According to PBE0-1/3, Li2HgSiSTe3 (Cm) has a theoretical band gap of 2.69 eV.
According to HSE06, NbFe2Co8 (C2/m) (+5.4% shear strain between [010] and [100]) has a theoretical band gap of 0.00 eV.